According to r2SCAN, MnPtAu2 (No. 123) has a ħω_p of 4.57 eV, a Fermi velocity vF (rms) of 8.23 ×10⁵ m/s, a ρλ of 20.3 ×10⁻¹⁶ Ω m², an ωp,min of 3.84 eV, a maximum plasma frequency of 4.90 eV and an electrical resistivity times electron mean free path (ρ·λ) for transport along the best axis of 17.3 ×10⁻¹⁶ Ω m². At the r2SCAN level, Lu2OsB6 (No. 55) shows a ħω_p of 1.81 eV, a Fermi velocity vF (rms) of 4.20 ×10⁵ m/s, a ρλ of 67.5 ×10⁻¹⁶ Ω m², an ωp,min of 1.26 eV, a maximum plasma frequency of 2.07 eV and an electrical resistivity times electron mean free path (ρ·λ) for transport along the best axis of 53.7 ×10⁻¹⁶ Ω m². According to r2SCAN, LaPt2Al3 (No. 12) has a ħω_p of 3.70 eV, a Fermi velocity vF (rms) of 4.75 ×10⁵ m/s, a ρλ of 18.2 ×10⁻¹⁶ Ω m², an ωp,min of 2.81 eV, a maximum plasma frequency of 4.99 eV and an electrical resistivity times electron mean free path (ρ·λ) for transport along the best axis of 10.7 ×10⁻¹⁶ Ω m². According to r2SCAN, Ni9GaSb2 (No. 123) has a ħω_p of 2.43 eV, a Fermi velocity vF (rms) of 2.77 ×10⁵ m/s, a ρλ of 24.6 ×10⁻¹⁶ Ω m², an ωp,min of 1.94 eV, a maximum plasma frequency of 2.64 eV and an electrical resistivity times electron mean free path (ρ·λ) for transport along the best axis of 20.9 ×10⁻¹⁶ Ω m². At the r2SCAN level, ZrCu6Ga6 (Immm) shows a ħω_p of 5.00 eV, a Fermi velocity vF (rms) of 7.82 ×10⁵ m/s, a ρλ of 16.3 ×10⁻¹⁶ Ω m², an ωp,min of 4.85 eV, a maximum plasma frequency of 5.23 eV and an electrical resistivity times electron mean free path (ρ·λ) for transport along the best axis of 15.1 ×10⁻¹⁶ Ω m². According to r2SCAN, Au8Ge2Bi (No. 12) has a ħω_p of 4.77 eV, a Fermi velocity vF (rms) of 7.22 ×10⁵ m/s, a ρλ of 16.8 ×10⁻¹⁶ Ω m², an ωp,min of 4.09 eV, a maximum plasma frequency of 5.35 eV and an electrical resistivity times electron mean free path (ρ·λ) for transport along the best axis of 13.5 ×10⁻¹⁶ Ω m². According to r2SCAN, Ca3Zn4Si4 (No. 71) has a ħω_p of 3.47 eV, a Fermi velocity vF (rms) of 6.13 ×10⁵ m/s, a ρλ of 26.4 ×10⁻¹⁶ Ω m², an ωp,min of 1.52 eV, a maximum plasma frequency of 4.18 eV and an electrical resistivity times electron mean free path (ρ·λ) for transport along the best axis of 18.7 ×10⁻¹⁶ Ω m². According to r2SCAN, La2Ni3P4 (No. 115) has a ħω_p of 3.31 eV, a Fermi velocity vF (rms) of 4.22 ×10⁵ m/s, a ρλ of 20.2 ×10⁻¹⁶ Ω m², an ωp,min of 2.41 eV, a maximum plasma frequency of 3.68 eV and an electrical resistivity times electron mean free path (ρ·λ) for transport along the best axis of 16.9 ×10⁻¹⁶ Ω m². According to r2SCAN, LaNb6Sn6 (No. 191) has a ħω_p of 2.25 eV, a Fermi velocity vF (rms) of 4.48 ×10⁵ m/s, a ρλ of 45.0 ×10⁻¹⁶ Ω m², an ωp,min of 1.39 eV, a maximum plasma frequency of 2.58 eV and an electrical resistivity times electron mean free path (ρ·λ) for transport along the best axis of 34.8 ×10⁻¹⁶ Ω m². At the r2SCAN level, La3YRu8P8 (No. 123) shows a ħω_p of 3.74 eV, a Fermi velocity vF (rms) of 4.45 ×10⁵ m/s, a ρλ of 17.3 ×10⁻¹⁶ Ω m², an ωp,min of 3.66 eV, a maximum plasma frequency of 3.90 eV and an electrical resistivity times electron mean free path (ρ·λ) for transport along the best axis of 15.5 ×10⁻¹⁶ Ω m². According to r2SCAN, CuGe2SiAs4 (No. 42) has a ħω_p of 3.52 eV, a Fermi velocity vF (rms) of 6.67 ×10⁵ m/s, a ρλ of 28.4 ×10⁻¹⁶ Ω m², an ωp,min of 2.06 eV, a maximum plasma frequency of 5.20 eV and an electrical resistivity times electron mean free path (ρ·λ) for transport along the best axis of 14.2 ×10⁻¹⁶ Ω m². According to r2SCAN, ZrRhIn (No. 62) has a ħω_p of 3.00 eV, a Fermi velocity vF (rms) of 3.70 ×10⁵ m/s, a ρλ of 21.5 ×10⁻¹⁶ Ω m², an ωp,min of 2.56 eV, a maximum plasma frequency of 3.21 eV and an electrical resistivity times electron mean free path (ρ·λ) for transport along the best axis of 18.9 ×10⁻¹⁶ Ω m². At the r2SCAN level, Ti5WGa4 (No. 123) shows a ħω_p of 2.42 eV, a Fermi velocity vF (rms) of 3.08 ×10⁵ m/s, a ρλ of 29.1 ×10⁻¹⁶ Ω m², an ωp,min of 1.37 eV, a maximum plasma frequency of 2.79 eV and an electrical resistivity times electron mean free path (ρ·λ) for transport along the best axis of 22.4 ×10⁻¹⁶ Ω m². At the r2SCAN level, Co3SnN (No. 227) shows a ħω_p of 1.64 eV, a Fermi velocity vF (rms) of 1.77 ×10⁵ m/s and a ρλ of 43.0 ×10⁻¹⁶ Ω m². According to r2SCAN, Yb3Cu6Sn5 (No. 71) has a ħω_p of 3.37 eV, a Fermi velocity vF (rms) of 3.76 ×10⁵ m/s, a ρλ of 17.5 ×10⁻¹⁶ Ω m², an ωp,min of 3.17 eV, a maximum plasma frequency of 3.58 eV and an electrical resistivity times electron mean free path (ρ·λ) for transport along the best axis of 16.8 ×10⁻¹⁶ Ω m². According to r2SCAN, Th2AlH4 (I4/mcm) has a ħω_p of 3.36 eV, a Fermi velocity vF (rms) of 5.46 ×10⁵ m/s, a ρλ of 25.1 ×10⁻¹⁶ Ω m², an ωp,min of 2.98 eV, a maximum plasma frequency of 4.01 eV and an electrical resistivity times electron mean free path (ρ·λ) for transport along the best axis of 18.5 ×10⁻¹⁶ Ω m². At the r2SCAN level, UCr5P3 (No. 11) shows a ħω_p of 0.95 eV, a Fermi velocity vF (rms) of 1.20 ×10⁵ m/s, a ρλ of 74.2 ×10⁻¹⁶ Ω m², an ωp,min of 0.72 eV, a maximum plasma frequency of 1.25 eV and an electrical resistivity times electron mean free path (ρ·λ) for transport along the best axis of 45.6 ×10⁻¹⁶ Ω m². According to r2SCAN, SrCa6Sn3N2 (No. 65) has a ħω_p of 1.47 eV, a Fermi velocity vF (rms) of 4.15 ×10⁵ m/s, a ρλ of 104 ×10⁻¹⁶ Ω m², an ωp,min of 0.61 eV, a maximum plasma frequency of 1.98 eV and an electrical resistivity times electron mean free path (ρ·λ) for transport along the best axis of 58.4 ×10⁻¹⁶ Ω m². According to r2SCAN, Ti2GeSi3 (C2221) has a ħω_p of 5.12 eV, a Fermi velocity vF (rms) of 6.33 ×10⁵ m/s, a ρλ of 12.9 ×10⁻¹⁶ Ω m², an ωp,min of 4.96 eV, a maximum plasma frequency of 5.33 eV and an electrical resistivity times electron mean free path (ρ·λ) for transport along the best axis of 11.1 ×10⁻¹⁶ Ω m². At the r2SCAN level, Mg16ZnAl12 (No. 8) shows a ħω_p of 4.26 eV, a Fermi velocity vF (rms) of 6.55 ×10⁵ m/s, a ρλ of 19.4 ×10⁻¹⁶ Ω m², an ωp,min of 4.16 eV, a maximum plasma frequency of 4.34 eV and an electrical resistivity times electron mean free path (ρ·λ) for transport along the best axis of 18.9 ×10⁻¹⁶ Ω m². At the r2SCAN level, Pd5Pt4Zn (No. 47) shows a ħω_p of 4.87 eV, a Fermi velocity vF (rms) of 3.13 ×10⁵ m/s, a ρλ of 8.07 ×10⁻¹⁶ Ω m², an ωp,min of 3.40 eV, a maximum plasma frequency of 6.07 eV and an electrical resistivity times electron mean free path (ρ·λ) for transport along the best axis of 5.29 ×10⁻¹⁶ Ω m². According to r²SCAN+rVV10, La4SiBiTe2 (No. 10) has a ħω_p of 3.07 eV, a Fermi velocity vF (rms) of 6.34 ×10⁵ m/s, a ρλ of 33.4 ×10⁻¹⁶ Ω m², an ωp,min of 2.99 eV, a maximum plasma frequency of 3.14 eV and an electrical resistivity times electron mean free path (ρ·λ) for transport along the best axis of 32.5 ×10⁻¹⁶ Ω m². At the r2SCAN level, Ti2Ta8Ru (No. 12) shows a ħω_p of 3.98 eV, a Fermi velocity vF (rms) of 2.98 ×10⁵ m/s, a ρλ of 10.2 ×10⁻¹⁶ Ω m², an ωp,min of 3.64 eV, a maximum plasma frequency of 4.52 eV and an electrical resistivity times electron mean free path (ρ·λ) for transport along the best axis of 8.37 ×10⁻¹⁶ Ω m². According to r2SCAN, Sc6PdP2Se3 (C2/m) has a ħω_p of 2.64 eV, a Fermi velocity vF (rms) of 3.25 ×10⁵ m/s, a ρλ of 24.5 ×10⁻¹⁶ Ω m², an ωp,min of 2.16 eV, a maximum plasma frequency of 3.03 eV and an electrical resistivity times electron mean free path (ρ·λ) for transport along the best axis of 20.8 ×10⁻¹⁶ Ω m². At the r2SCAN level, CaFe2AsP (No. 107) shows a ħω_p of 1.32 eV, a Fermi velocity vF (rms) of 2.83 ×10⁵ m/s, a ρλ of 91.0 ×10⁻¹⁶ Ω m², an ωp,min of 1.19 eV, a maximum plasma frequency of 1.54 eV and an electrical resistivity times electron mean free path (ρ·λ) for transport along the best axis of 86.1 ×10⁻¹⁶ Ω m². According to r2SCAN, Hf6O (No. 162) has a ħω_p of 3.12 eV, a Fermi velocity vF (rms) of 4.11 ×10⁵ m/s, a ρλ of 21.5 ×10⁻¹⁶ Ω m², an ωp,min of 2.51 eV, a maximum plasma frequency of 4.07 eV and an electrical resistivity times electron mean free path (ρ·λ) for transport along the best axis of 13.1 ×10⁻¹⁶ Ω m². At the r2SCAN level, TiRuRhSn (No. 216) shows a ħω_p of 2.32 eV, a Fermi velocity vF (rms) of 2.67 ×10⁵ m/s, a ρλ of 25.6 ×10⁻¹⁶ Ω m² and a spin polarisation of the current of 100 %. At the r2SCAN level, KRh2SbP (I4mm) shows a ħω_p of 3.23 eV, a Fermi velocity vF (rms) of 5.79 ×10⁵ m/s, a ρλ of 27.8 ×10⁻¹⁶ Ω m², an ωp,min of 1.11 eV, a maximum plasma frequency of 3.87 eV and an electrical resistivity times electron mean free path (ρ·λ) for transport along the best axis of 19.3 ×10⁻¹⁶ Ω m². According to r2SCAN, Cu3Mn3Te8 (No. 166) has a ħω_p of 3.38 eV, a Fermi velocity vF (rms) of 4.33 ×10⁵ m/s, a ρλ of 20.2 ×10⁻¹⁶ Ω m², an ωp,min of 3.37 eV, a maximum plasma frequency of 3.39 eV and an electrical resistivity times electron mean free path (ρ·λ) for transport along the best axis of 20.1 ×10⁻¹⁶ Ω m². According to r2SCAN, Ni3Sn2 (Pnma) has a ħω_p of 3.55 eV, a Fermi velocity vF (rms) of 3.49 ×10⁵ m/s, a ρλ of 15.0 ×10⁻¹⁶ Ω m², an ωp,min of 2.95 eV, a maximum plasma frequency of 4.31 eV and an electrical resistivity times electron mean free path (ρ·λ) for transport along the best axis of 11.2 ×10⁻¹⁶ Ω m². According to r2SCAN, HfZrPt (No. 123) has a ħω_p of 4.99 eV, a Fermi velocity vF (rms) of 6.38 ×10⁵ m/s, a ρλ of 12.9 ×10⁻¹⁶ Ω m², an ωp,min of 4.46 eV, a maximum plasma frequency of 5.23 eV and an electrical resistivity times electron mean free path (ρ·λ) for transport along the best axis of 11.8 ×10⁻¹⁶ Ω m². At the r2SCAN level, CeAm2N3 (Immm) shows a ħω_p of 1.69 eV, a Fermi velocity vF (rms) of 1.41 ×10⁵ m/s, a ρλ of 25.8 ×10⁻¹⁶ Ω m², an ωp,min of 1.06 eV, a maximum plasma frequency of 2.11 eV and an electrical resistivity times electron mean free path (ρ·λ) for transport along the best axis of 17.1 ×10⁻¹⁶ Ω m².